Computed values

With rev-vdW-DF2, we obtain for Al(N(CH3)2)2(acac) adsorbed on Al-terminated NiAl(100) (acac: acetylacetonate) a shortest adsorbate-surface Al-Al bond length of 2.95 Å, a closest C(ads)–Al(surf) contact of 2.14 Å, a closest O(ads)–Al(surf) contact of 1.81 Å, a closest N(ads)–Al(surf) contact of 1.99 Å, a r_max(C–C), adsorbate-internal bonds of 1.52 Å and a maximum Al-O bond length within the adsorbate of 1.96 Å.